Calculated properties

crystal & case & theory & remark & result \\
\hline
gaseous AlMe2(NMe3) & name: dimethyl(trimethylamine)aluminium & G0W0@ωB97X-D3(BJ)//ωB97X-D3(BJ) & not checked against measurements & E$_{B}$ of occupied level 1 (numbered from the HOMO, degenerate levels grouped) 5.9 eV; E$_{B}$ of occupied level 2 (numbered from the HOMO, degenerate levels grouped) 9.1 eV; E$_{B}$ of occupied level 3 (numbered from the HOMO, degenerate levels grouped) 9.3 eV; E$_{B}$ of occupied level 4 (numbered from the HOMO, degenerate levels grouped) 10.3 eV; E$_{B}$ of occupied level 5 (numbered from the HOMO, degenerate levels grouped) 10.5 eV; E$_{B}$ of occupied level 6 (numbered from the HOMO, degenerate levels grouped) 12.3 eV \\
gaseous GaCl2(OCH2CF3) & name: dichloro(2,2,2-trifluoroethoxo)gallium & G0W0@ωB97X-D3(BJ)//ωB97X-D3(BJ) & - & E$_{B}$ of occupied level 1 (numbered from the HOMO, degenerate levels grouped) 11.6 eV \\
gaseous In(iPr)2 & name: diisopropylindium & G0W0@ωB97X-D3(BJ)//ωB97X-D3(BJ) & not checked against measurements & E$_{B}$ of occupied level 1 (numbered from the HOMO, degenerate levels grouped) 6.6 eV; E$_{B}$ of occupied level 2 (numbered from the HOMO, degenerate levels grouped) 7.8 eV; E$_{B}$ of occupied level 3 (numbered from the HOMO, degenerate levels grouped) 8.4 eV; E$_{B}$ of occupied level 4 (numbered from the HOMO, degenerate levels grouped) 10.8 eV; E$_{B}$ of occupied level 5 (numbered from the HOMO, degenerate levels grouped) 11.5 eV; E$_{B}$ of occupied level 6 (numbered from the HOMO, degenerate levels grouped) 11.9 eV \\
gaseous GaClI2 & name: chlorodiiodogallium & G0W0@ωB97X-D3(BJ)//ωB97X-D3(BJ) & - & E$_{B}$ of occupied level 1 (numbered from the HOMO, degenerate levels grouped) 10.1 eV \\
gaseous ZnMe(NHtBu) & name: (tert-butylamido)(methyl)zinc & G0W0@ωB97X-D3(BJ)//ωB97X-D3(BJ) & - & E$_{B}$ of occupied level 1 (numbered from the HOMO, degenerate levels grouped) 8.1 eV \\
gaseous PtCl(CO) & name: carbonylchloroplatinum & G0W0@ωB97X-D3(BJ)//ωB97X-D3(BJ) & not checked against measurements & E$_{B}$ of occupied level 1 (numbered from the HOMO, degenerate levels grouped) 10.2 eV; E$_{B}$ of occupied level 2 (numbered from the HOMO, degenerate levels grouped) 10.5 eV; E$_{B}$ of occupied level 3 (numbered from the HOMO, degenerate levels grouped) 10.8 eV; E$_{B}$ of occupied level 4 (numbered from the HOMO, degenerate levels grouped) 11.3 eV; E$_{B}$ of occupied level 5 (numbered from the HOMO, degenerate levels grouped) 12.3 eV; E$_{B}$ of occupied level 6 (numbered from the HOMO, degenerate levels grouped) 12.6 eV \\
gaseous CuHCl & name: chlorohydridocopper & G0W0@ωB97X-D3(BJ)//ωB97X-D3(BJ) & not checked against measurements & E$_{B}$ of occupied level 1 (numbered from the HOMO, degenerate levels grouped) 11.1 eV; E$_{B}$ of occupied level 2 (numbered from the HOMO, degenerate levels grouped) 11.7 eV; E$_{B}$ of occupied level 3 (numbered from the HOMO, degenerate levels grouped) 12.0 eV; E$_{B}$ of occupied level 4 (numbered from the HOMO, degenerate levels grouped) 12.7 eV; E$_{B}$ of occupied level 5 (numbered from the HOMO, degenerate levels grouped) 13.9 eV; E$_{B}$ of occupied level 6 (numbered from the HOMO, degenerate levels grouped) 14.3 eV \\
gaseous MnBr3 & name: manganese tribromide & G0W0@ωB97X-D3(BJ)//ωB97X-D3(BJ) & not checked against measurements & E$_{B}$ of occupied level 1 (numbered from the HOMO, degenerate levels grouped) 10.5 eV; E$_{B}$ of occupied level 2 (numbered from the HOMO, degenerate levels grouped) 10.5 eV; E$_{B}$ of occupied level 3 (numbered from the HOMO, degenerate levels grouped) 10.7 eV; E$_{B}$ of occupied level 4 (numbered from the HOMO, degenerate levels grouped) 10.8 eV; E$_{B}$ of occupied level 5 (numbered from the HOMO, degenerate levels grouped) 11.1 eV; E$_{B}$ of occupied level 6 (numbered from the HOMO, degenerate levels grouped) 11.3 eV \\
gaseous MoO2(NH2)(iPr-amd) & name: amido(N,N'-diisopropylacetamidinato)dioxomolybdenum & G0W0@ωB97X-D3(BJ)//ωB97X-D3(BJ) & not checked against measurements & E$_{B}$ of occupied level 1 (numbered from the HOMO, degenerate levels grouped) 8.2 eV; E$_{B}$ of occupied level 2 (numbered from the HOMO, degenerate levels grouped) 9.1 eV; E$_{B}$ of occupied level 3 (numbered from the HOMO, degenerate levels grouped) 10.3 eV; E$_{B}$ of occupied level 4 (numbered from the HOMO, degenerate levels grouped) 10.5 eV; E$_{B}$ of occupied level 5 (numbered from the HOMO, degenerate levels grouped) 10.7 eV; E$_{B}$ of occupied level 6 (numbered from the HOMO, degenerate levels grouped) 11.4 eV \\
gaseous ZnCl(OiPr) & name: chloro(isopropoxo)zinc & G0W0@ωB97X-D3(BJ)//ωB97X-D3(BJ) & - & E$_{B}$ of occupied level 1 (numbered from the HOMO, degenerate levels grouped) 10.1 eV \\
gaseous AlFI2 & name: fluorodiiodoaluminium & G0W0@ωB97X-D3(BJ)//ωB97X-D3(BJ) & - & E$_{B}$ of occupied level 1 (numbered from the HOMO, degenerate levels grouped) 10.2 eV \\
gaseous ScH(NHMe)2 & name: hydridobis(methylamido)scandium & G0W0@ωB97X-D3(BJ)//ωB97X-D3(BJ) & not checked against measurements & E$_{B}$ of occupied level 1 (numbered from the HOMO, degenerate levels grouped) 8.7 eV; E$_{B}$ of occupied level 2 (numbered from the HOMO, degenerate levels grouped) 9.0 eV; E$_{B}$ of occupied level 3 (numbered from the HOMO, degenerate levels grouped) 9.4 eV; E$_{B}$ of occupied level 4 (numbered from the HOMO, degenerate levels grouped) 11.3 eV; E$_{B}$ of occupied level 5 (numbered from the HOMO, degenerate levels grouped) 11.7 eV; E$_{B}$ of occupied level 6 (numbered from the HOMO, degenerate levels grouped) 13.7 eV \\
gaseous PH2(hmds) & name: (bis(trimethylsilyl)amino)phosphine & G0W0@ωB97X-D3(BJ)//ωB97X-D3(BJ) & - & E$_{B}$ of occupied level 1 (numbered from the HOMO, degenerate levels grouped) 9.1 eV; E$_{B}$ of occupied level 2 (numbered from the HOMO, degenerate levels grouped) 9.3 eV; E$_{B}$ of occupied level 3 (numbered from the HOMO, degenerate levels grouped) 10.8 eV; E$_{B}$ of occupied level 4 (numbered from the HOMO, degenerate levels grouped) 11.5 eV; E$_{B}$ of occupied level 5 (numbered from the HOMO, degenerate levels grouped) 12.2 eV; E$_{B}$ of occupied level 6 (numbered from the HOMO, degenerate levels grouped) 13.1 eV \\
gaseous tBuBr & name: tert-butyl bromide & G0W0@ωB97X-D3(BJ)//ωB97X-D3(BJ) & - & E$_{B}$ of occupied level 1 (numbered from the HOMO, degenerate levels grouped) 10.1 eV; E$_{B}$ of occupied level 2 (numbered from the HOMO, degenerate levels grouped) 11.7 eV; E$_{B}$ of occupied level 3 (numbered from the HOMO, degenerate levels grouped) 12.6 eV; E$_{B}$ of occupied level 4 (numbered from the HOMO, degenerate levels grouped) 13.6 eV; E$_{B}$ of occupied level 5 (numbered from the HOMO, degenerate levels grouped) 14.3 eV; E$_{B}$ of occupied level 6 (numbered from the HOMO, degenerate levels grouped) 15.6 eV \\
gaseous LuS & name: lutetium monosulfide & G0W0@ωB97X-D3(BJ)//ωB97X-D3(BJ) & not checked against measurements & E$_{B}$ of occupied level 1 (numbered from the HOMO, degenerate levels grouped) 7.1 eV; E$_{B}$ of occupied level 2 (numbered from the HOMO, degenerate levels grouped) 8.4 eV; E$_{B}$ of occupied level 3 (numbered from the HOMO, degenerate levels grouped) 8.8 eV; E$_{B}$ of occupied level 4 (numbered from the HOMO, degenerate levels grouped) 9.2 eV; E$_{B}$ of occupied level 5 (numbered from the HOMO, degenerate levels grouped) 16.4 eV; E$_{B}$ of occupied level 6 (numbered from the HOMO, degenerate levels grouped) 16.7 eV \\
gaseous NiCl2(C2H4) & name: dichloro(ethylene)nickel & G0W0@ωB97X-D3(BJ)//ωB97X-D3(BJ) & not checked against measurements & E$_{B}$ of occupied level 1 (numbered from the HOMO, degenerate levels grouped) 10.5 eV; E$_{B}$ of occupied level 2 (numbered from the HOMO, degenerate levels grouped) 10.9 eV; E$_{B}$ of occupied level 3 (numbered from the HOMO, degenerate levels grouped) 11.0 eV; E$_{B}$ of occupied level 4 (numbered from the HOMO, degenerate levels grouped) 11.2 eV; E$_{B}$ of occupied level 5 (numbered from the HOMO, degenerate levels grouped) 11.3 eV; E$_{B}$ of occupied level 6 (numbered from the HOMO, degenerate levels grouped) 11.4 eV \\
gaseous SiMe2(OMe) & name: methoxodimethylsilicon & G0W0@ωB97X-D3(BJ)//ωB97X-D3(BJ) & not checked against measurements & E$_{B}$ of occupied level 1 (numbered from the HOMO, degenerate levels grouped) 7.5 eV; E$_{B}$ of occupied level 2 (numbered from the HOMO, degenerate levels grouped) 10.6 eV; E$_{B}$ of occupied level 3 (numbered from the HOMO, degenerate levels grouped) 10.9 eV; E$_{B}$ of occupied level 4 (numbered from the HOMO, degenerate levels grouped) 11.2 eV; E$_{B}$ of occupied level 5 (numbered from the HOMO, degenerate levels grouped) 11.6 eV; E$_{B}$ of occupied level 6 (numbered from the HOMO, degenerate levels grouped) 11.9 eV \\
gaseous Ru(CNMe) & name: (methyl isocyanide)ruthenium & G0W0@ωB97X-D3(BJ)//ωB97X-D3(BJ) & not checked against measurements & E$_{B}$ of occupied level 1 (numbered from the HOMO, degenerate levels grouped) 6.0 eV; E$_{B}$ of occupied level 2 (numbered from the HOMO, degenerate levels grouped) 6.5 eV; E$_{B}$ of occupied level 3 (numbered from the HOMO, degenerate levels grouped) 6.5 eV; E$_{B}$ of occupied level 4 (numbered from the HOMO, degenerate levels grouped) 7.0 eV; E$_{B}$ of occupied level 5 (numbered from the HOMO, degenerate levels grouped) 7.3 eV; E$_{B}$ of occupied level 6 (numbered from the HOMO, degenerate levels grouped) 7.7 eV \\
gaseous Mo(MeCp)(CO)(NO) & name: carbonyl(methylcyclopentadienyl)(nitrosyl)molybdenum & G0W0@ωB97X-D3(BJ)//ωB97X-D3(BJ) & not checked against measurements & E$_{B}$ of occupied level 1 (numbered from the HOMO, degenerate levels grouped) 7.1 eV; E$_{B}$ of occupied level 2 (numbered from the HOMO, degenerate levels grouped) 8.0 eV; E$_{B}$ of occupied level 3 (numbered from the HOMO, degenerate levels grouped) 9.5 eV; E$_{B}$ of occupied level 4 (numbered from the HOMO, degenerate levels grouped) 9.8 eV; E$_{B}$ of occupied level 5 (numbered from the HOMO, degenerate levels grouped) 13.0 eV; E$_{B}$ of occupied level 6 (numbered from the HOMO, degenerate levels grouped) 13.2 eV \\
gaseous Al(OMe)2 & name: dimethoxoaluminium & G0W0@ωB97X-D3(BJ)//ωB97X-D3(BJ) & not checked against measurements & E$_{B}$ of occupied level 1 (numbered from the HOMO, degenerate levels grouped) 8.4 eV; E$_{B}$ of occupied level 2 (numbered from the HOMO, degenerate levels grouped) 10.6 eV; E$_{B}$ of occupied level 3 (numbered from the HOMO, degenerate levels grouped) 11.1 eV; E$_{B}$ of occupied level 4 (numbered from the HOMO, degenerate levels grouped) 11.5 eV; E$_{B}$ of occupied level 5 (numbered from the HOMO, degenerate levels grouped) 15.1 eV; E$_{B}$ of occupied level 6 (numbered from the HOMO, degenerate levels grouped) 15.3 eV \\
gaseous AlCl(OH)2 & name: chlorodihydroxoaluminium & G0W0@ωB97X-D3(BJ)//ωB97X-D3(BJ) & - & E$_{B}$ of occupied level 1 (numbered from the HOMO, degenerate levels grouped) 12.2 eV \\
gaseous GeCl2(NH3) & name: amminedichlorogermanium & G0W0@ωB97X-D3(BJ)//ωB97X-D3(BJ) & - & E$_{B}$ of occupied level 1 (numbered from the HOMO, degenerate levels grouped) 9.3 eV; E$_{B}$ of occupied level 2 (numbered from the HOMO, degenerate levels grouped) 10.7 eV; E$_{B}$ of occupied level 3 (numbered from the HOMO, degenerate levels grouped) 11.1 eV; E$_{B}$ of occupied level 4 (numbered from the HOMO, degenerate levels grouped) 11.2 eV; E$_{B}$ of occupied level 5 (numbered from the HOMO, degenerate levels grouped) 11.8 eV; E$_{B}$ of occupied level 6 (numbered from the HOMO, degenerate levels grouped) 12.5 eV \\
gaseous FeCpMe(CO) & name: carbonyl(cyclopentadienyl)(methyl)iron & G0W0@ωB97X-D3(BJ)//ωB97X-D3(BJ) & not checked against measurements & E$_{B}$ of occupied level 1 (numbered from the HOMO, degenerate levels grouped) 7.6 eV; E$_{B}$ of occupied level 2 (numbered from the HOMO, degenerate levels grouped) 7.8 eV; E$_{B}$ of occupied level 3 (numbered from the HOMO, degenerate levels grouped) 7.9 eV; E$_{B}$ of occupied level 4 (numbered from the HOMO, degenerate levels grouped) 8.9 eV; E$_{B}$ of occupied level 5 (numbered from the HOMO, degenerate levels grouped) 9.2 eV; E$_{B}$ of occupied level 6 (numbered from the HOMO, degenerate levels grouped) 9.2 eV \\
gaseous SnMeBr3 & name: tribromo(methyl)tin & G0W0@ωB97X-D3(BJ)//ωB97X-D3(BJ) & - & E$_{B}$ of occupied level 1 (numbered from the HOMO, degenerate levels grouped) 10.8 eV \\
gaseous Rh(OH)2 & name: dihydroxorhodium & G0W0@ωB97X-D3(BJ)//ωB97X-D3(BJ) & not checked against measurements & E$_{B}$ of occupied level 1 (numbered from the HOMO, degenerate levels grouped) 9.4 eV; E$_{B}$ of occupied level 2 (numbered from the HOMO, degenerate levels grouped) 9.5 eV; E$_{B}$ of occupied level 3 (numbered from the HOMO, degenerate levels grouped) 10.1 eV; E$_{B}$ of occupied level 4 (numbered from the HOMO, degenerate levels grouped) 11.0 eV; E$_{B}$ of occupied level 5 (numbered from the HOMO, degenerate levels grouped) 11.0 eV; E$_{B}$ of occupied level 6 (numbered from the HOMO, degenerate levels grouped) 11.5 eV \\
gaseous IrMe3 & name: trimethyliridium & G0W0@ωB97X-D3(BJ)//ωB97X-D3(BJ) & not checked against measurements & E$_{B}$ of occupied level 1 (numbered from the HOMO, degenerate levels grouped) 7.7 eV; E$_{B}$ of occupied level 2 (numbered from the HOMO, degenerate levels grouped) 8.0 eV; E$_{B}$ of occupied level 3 (numbered from the HOMO, degenerate levels grouped) 11.3 eV; E$_{B}$ of occupied level 4 (numbered from the HOMO, degenerate levels grouped) 11.4 eV; E$_{B}$ of occupied level 5 (numbered from the HOMO, degenerate levels grouped) 13.7 eV; E$_{B}$ of occupied level 6 (numbered from the HOMO, degenerate levels grouped) 14.3 eV \\
gaseous PCl2(OiPr) & name: dichloro(isopropoxy)phosphine & G0W0@ωB97X-D3(BJ)//ωB97X-D3(BJ) & - & E$_{B}$ of occupied level 1 (numbered from the HOMO, degenerate levels grouped) 10.2 eV; E$_{B}$ of occupied level 2 (numbered from the HOMO, degenerate levels grouped) 11.3 eV; E$_{B}$ of occupied level 3 (numbered from the HOMO, degenerate levels grouped) 11.5 eV; E$_{B}$ of occupied level 4 (numbered from the HOMO, degenerate levels grouped) 12.1 eV; E$_{B}$ of occupied level 5 (numbered from the HOMO, degenerate levels grouped) 12.2 eV; E$_{B}$ of occupied level 6 (numbered from the HOMO, degenerate levels grouped) 12.6 eV \\
gaseous Sn(tBu)(NMe2)2 & name: (tert-butyl)bis(dimethylamido)tin & G0W0@ωB97X-D3(BJ)//ωB97X-D3(BJ) & not checked against measurements & E$_{B}$ of occupied level 1 (numbered from the HOMO, degenerate levels grouped) 6.8 eV; E$_{B}$ of occupied level 2 (numbered from the HOMO, degenerate levels grouped) 7.5 eV; E$_{B}$ of occupied level 3 (numbered from the HOMO, degenerate levels grouped) 8.0 eV; E$_{B}$ of occupied level 4 (numbered from the HOMO, degenerate levels grouped) 8.2 eV; E$_{B}$ of occupied level 5 (numbered from the HOMO, degenerate levels grouped) 8.9 eV; E$_{B}$ of occupied level 6 (numbered from the HOMO, degenerate levels grouped) 9.2 eV \\
gaseous HfCp2(OMe) & name: bis(cyclopentadienyl)(methoxo)hafnium & G0W0@ωB97X-D3(BJ)//ωB97X-D3(BJ) & not checked against measurements & E$_{B}$ of occupied level 1 (numbered from the HOMO, degenerate levels grouped) 5.4 eV; E$_{B}$ of occupied level 2 (numbered from the HOMO, degenerate levels grouped) 8.2 eV; E$_{B}$ of occupied level 3 (numbered from the HOMO, degenerate levels grouped) 8.8 eV; E$_{B}$ of occupied level 4 (numbered from the HOMO, degenerate levels grouped) 9.1 eV; E$_{B}$ of occupied level 5 (numbered from the HOMO, degenerate levels grouped) 9.3 eV; E$_{B}$ of occupied level 6 (numbered from the HOMO, degenerate levels grouped) 10.0 eV \\
gaseous Ru(allyl)(CO)2 & name: (allyl)dicarbonylruthenium & G0W0@ωB97X-D3(BJ)//ωB97X-D3(BJ) & not checked against measurements & E$_{B}$ of occupied level 1 (numbered from the HOMO, degenerate levels grouped) 8.5 eV; E$_{B}$ of occupied level 2 (numbered from the HOMO, degenerate levels grouped) 8.8 eV; E$_{B}$ of occupied level 3 (numbered from the HOMO, degenerate levels grouped) 8.9 eV; E$_{B}$ of occupied level 4 (numbered from the HOMO, degenerate levels grouped) 9.1 eV; E$_{B}$ of occupied level 5 (numbered from the HOMO, degenerate levels grouped) 9.1 eV; E$_{B}$ of occupied level 6 (numbered from the HOMO, degenerate levels grouped) 9.2 eV \\
gaseous LaH2(NH2) & name: amidodihydridolanthanum & G0W0@ωB97X-D3(BJ)//ωB97X-D3(BJ) & not checked against measurements & E$_{B}$ of occupied level 1 (numbered from the HOMO, degenerate levels grouped) 8.6 eV; E$_{B}$ of occupied level 2 (numbered from the HOMO, degenerate levels grouped) 9.0 eV; E$_{B}$ of occupied level 3 (numbered from the HOMO, degenerate levels grouped) 9.4 eV; E$_{B}$ of occupied level 4 (numbered from the HOMO, degenerate levels grouped) 11.8 eV; E$_{B}$ of occupied level 5 (numbered from the HOMO, degenerate levels grouped) 15.6 eV; E$_{B}$ of occupied level 6 (numbered from the HOMO, degenerate levels grouped) 24.3 eV \\
gaseous Mn(MeCp)(CO) & name: carbonyl(methylcyclopentadienyl)manganese & G0W0@ωB97X-D3(BJ)//ωB97X-D3(BJ) & not checked against measurements & E$_{B}$ of occupied level 1 (numbered from the HOMO, degenerate levels grouped) 6.3 eV; E$_{B}$ of occupied level 2 (numbered from the HOMO, degenerate levels grouped) 7.6 eV; E$_{B}$ of occupied level 3 (numbered from the HOMO, degenerate levels grouped) 8.0 eV; E$_{B}$ of occupied level 4 (numbered from the HOMO, degenerate levels grouped) 8.7 eV; E$_{B}$ of occupied level 5 (numbered from the HOMO, degenerate levels grouped) 8.9 eV; E$_{B}$ of occupied level 6 (numbered from the HOMO, degenerate levels grouped) 9.5 eV \\